Calculated properties

r2SCAN+rVV10 predicts that Sc5SbTe4 (I4/m) (remark: metallic, and in good metals electrons carry most of the heat) has a Pugh's ratio B/G of 1.98, a longitudinal sound velocity of 4.54 km/s, a shear-wave speed c_s of 2.49 km/s, a Debye velocity of 2.78 km/s, a Debye temperature T_D of 282 K and a κ_ph,min of 0.62 W/(m·K).

r2SCAN gives PdPt4Ag (P4/mmm) (remark: metallic, and in good metals electrons carry most of the heat) a Pugh's ratio B/G of 3.82, a longitudinal sound velocity of 4.04 km/s, a shear-wave speed c_s of 1.78 km/s, a Debye velocity of 2.01 km/s, a Debye temperature T_D of 240 K and a κ_ph,min of 0.68 W/(m·K).

r2SCAN gives SrCaZnP2 (strontium calcium zinc phosphide) (#36) a Pugh's ratio B/G of 1.52, a longitudinal sound velocity of 5.32 km/s, a shear-wave speed c_s of 3.15 km/s, a Debye velocity of 3.49 km/s, a Debye temperature T_D of 364 K and a κ_ph,min of 0.79 W/(m·K).

r2SCAN+U+rVV10 predicts that C14H18N2Ni2O14 (#2) has a Pugh's ratio B/G of 2.00, a longitudinal sound velocity of 5.16 km/s, a shear-wave speed c_s of 2.82 km/s, a Debye velocity of 3.15 km/s, a Debye temperature T_D of 452 K and a κ_ph,min of 1.4 W/(m·K).

r2SCAN gives the Ba-Ca-Mg-In compound BaCa2Mg2In2 (#166) (remark: metallic, and in good metals electrons carry most of the heat) a Pugh's ratio B/G of 1.28, a longitudinal sound velocity of 4.03 km/s, a shear-wave speed c_s of 2.49 km/s, a Debye velocity of 2.75 km/s, a Debye temperature T_D of 255 K and a κ_ph,min of 0.49 W/(m·K).

r2SCAN+rVV10 predicts that Cs2S5 (cesium sulfide) (#19) has a Pugh's ratio B/G of 2.24, a longitudinal sound velocity of 2.65 km/s, a shear-wave speed c_s of 1.40 km/s, a Debye velocity of 1.57 km/s, a Debye temperature T_D of 148 K and a κ_ph,min of 0.31 W/(m·K).

r2SCAN+rVV10 predicts that C18H12ClCu2N4O2 (#40) has a Pugh's ratio B/G of 2.89, a longitudinal sound velocity of 3.94 km/s, a shear-wave speed c_s of 1.92 km/s, a Debye velocity of 2.15 km/s, a Debye temperature T_D of 297 K and a κ_ph,min of 0.93 W/(m·K).

r2SCAN predicts that Y3ZnN (yttrium zinc nitride) (#221) (remark: metallic, and in good metals electrons carry most of the heat) has a Pugh's ratio B/G of 1.32, a longitudinal sound velocity of 5.74 km/s, a shear-wave speed c_s of 3.53 km/s, a Debye velocity of 3.89 km/s, a Debye temperature T_D of 416 K and a κ_ph,min of 0.92 W/(m·K).

r2SCAN+rVV10 predicts that SrB2Se6 (Cmc21) has a Pugh's ratio B/G of 2.65, a longitudinal sound velocity of 3.09 km/s, a shear-wave speed c_s of 1.55 km/s, a Debye velocity of 1.73 km/s, a Debye temperature T_D of 178 K and a κ_ph,min of 0.41 W/(m·K).

r2SCAN+U gives BaMnGaF7 (barium manganese gallium fluoride) (#15) a Pugh's ratio B/G of 2.55, a longitudinal sound velocity of 4.70 km/s, a shear-wave speed c_s of 2.38 km/s, a Debye velocity of 2.67 km/s, a Debye temperature T_D of 335 K and a κ_ph,min of 0.94 W/(m·K).

r2SCAN gives the Zr-Cu-In compound Zr3Cu2In3 (#189) (remark: metallic, and in good metals electrons carry most of the heat) a Pugh's ratio B/G of 2.20, a longitudinal sound velocity of 4.71 km/s, a shear-wave speed c_s of 2.51 km/s, a Debye velocity of 2.80 km/s, a Debye temperature T_D of 309 K and a κ_ph,min of 0.74 W/(m·K).

r2SCAN gives the Sc-Ir-In compound Sc2Ir3In (#164) (remark: metallic, and in good metals electrons carry most of the heat) a Pugh's ratio B/G of 2.03, a longitudinal sound velocity of 4.89 km/s, a shear-wave speed c_s of 2.67 km/s, a Debye velocity of 2.97 km/s, a Debye temperature T_D of 347 K and a κ_ph,min of 0.88 W/(m·K).

r2SCAN gives the Zn-In-Ga compound Zn2InGa2 (#139) (remark: metallic, and in good metals electrons carry most of the heat) a Pugh's ratio B/G of 2.34, a longitudinal sound velocity of 3.70 km/s, a shear-wave speed c_s of 1.93 km/s, a Debye velocity of 2.16 km/s, a Debye temperature T_D of 242 K and a κ_ph,min of 0.60 W/(m·K).

r2SCAN+rVV10 gives Sr4P3 (strontium phosphide) (#220) (remark: metallic, and in good metals electrons carry most of the heat) a Pugh's ratio B/G of 1.84, a longitudinal sound velocity of 4.53 km/s, a shear-wave speed c_s of 2.54 km/s, a Debye velocity of 2.83 km/s, a Debye temperature T_D of 278 K and a κ_ph,min of 0.58 W/(m·K).

r2SCAN predicts that La2Ni6Al (P-3m1) (remark: metallic, and in good metals electrons carry most of the heat) has a Pugh's ratio B/G of 2.66, a longitudinal sound velocity of 4.60 km/s, a shear-wave speed c_s of 2.30 km/s, a Debye velocity of 2.58 km/s, a Debye temperature T_D of 307 K and a κ_ph,min of 0.82 W/(m·K).

r2SCAN gives Nb2VB4 (Immm) (remark: metallic, and in good metals electrons carry most of the heat) a Pugh's ratio B/G of 1.32, a longitudinal sound velocity of 9.13 km/s, a shear-wave speed c_s of 5.60 km/s, a Debye velocity of 6.19 km/s, a Debye temperature T_D of 858 K and a κ_ph,min of 2.5 W/(m·K).

r2SCAN predicts that the Ti-Ta-Pt compound Ti4TaPt5 (#123) (remark: metallic, and in good metals electrons carry most of the heat) has a Pugh's ratio B/G of 2.11, a longitudinal sound velocity of 5.00 km/s, a shear-wave speed c_s of 2.70 km/s, a Debye velocity of 3.01 km/s, a Debye temperature T_D of 359 K and a κ_ph,min of 0.93 W/(m·K).

r2SCAN+rVV10 predicts that Ba3SnO (Imma) has a Pugh's ratio B/G of 1.58, a longitudinal sound velocity of 3.72 km/s, a shear-wave speed c_s of 2.18 km/s, a Debye velocity of 2.41 km/s, a Debye temperature T_D of 226 K and a κ_ph,min of 0.44 W/(m·K).

r2SCAN predicts that the Y-Au-Al compound Y3Au2Al (#123) (remark: metallic, and in good metals electrons carry most of the heat) has a Pugh's ratio B/G of 2.33, a longitudinal sound velocity of 3.99 km/s, a shear-wave speed c_s of 2.08 km/s, a Debye velocity of 2.33 km/s, a Debye temperature T_D of 243 K and a κ_ph,min of 0.56 W/(m·K).

r2SCAN predicts that MgPtTeO6 (P-31c) has a Pugh's ratio B/G of 1.81, a longitudinal sound velocity of 5.69 km/s, a shear-wave speed c_s of 3.21 km/s, a Debye velocity of 3.57 km/s, a Debye temperature T_D of 473 K and a κ_ph,min of 1.3 W/(m·K).

r2SCAN gives the Mg-Rh-Ga compound Mg2Rh3Ga (#164) (remark: metallic, and in good metals electrons carry most of the heat) a Pugh's ratio B/G of 1.90, a longitudinal sound velocity of 5.66 km/s, a shear-wave speed c_s of 3.15 km/s, a Debye velocity of 3.51 km/s, a Debye temperature T_D of 432 K and a κ_ph,min of 1.1 W/(m·K).

r2SCAN predicts that Ba3MgGe2 (Ibam) has a Pugh's ratio B/G of 1.68, a longitudinal sound velocity of 3.18 km/s, a shear-wave speed c_s of 1.83 km/s, a Debye velocity of 2.04 km/s, a Debye temperature T_D of 185 K and a κ_ph,min of 0.35 W/(m·K).

r2SCAN predicts that Tl2Ag3P3O12 (#15) has a Pugh's ratio B/G of 3.23, a longitudinal sound velocity of 4.25 km/s, a shear-wave speed c_s of 1.99 km/s, a Debye velocity of 2.24 km/s, a Debye temperature T_D of 284 K and a κ_ph,min of 0.83 W/(m·K).

r2SCAN+rVV10 gives BeCu2SiTe4 (#121) a Pugh's ratio B/G of 1.96, a longitudinal sound velocity of 4.29 km/s, a shear-wave speed c_s of 2.36 km/s, a Debye velocity of 2.63 km/s, a Debye temperature T_D of 269 K and a κ_ph,min of 0.59 W/(m·K).